According to vdW-DF3-opt2, the (110) surface of Ag4Zn [C2/m] (10.2 Å film) (remark: doubtful: it includes the strain energy of another functional's geometry) has a surface energy of 1.24 J/m2.
According to TM, TaH2 (tantalum dihydride) [Fm-3m] has a volume of 7.6 Å³/atom.
According to SevenNet-0 (machine-learned potential), a neutral Cu vacancy in Y2ScNiCu2Al3 [Amm2] (36-atom cell, from the pure elements) has a formation energy of 0.85 eV.
According to r²SCAN+D3(BJ), CuAlTe2 (copper aluminum ditelluride) [Pm] has a volume of 26.2 Å³/atom.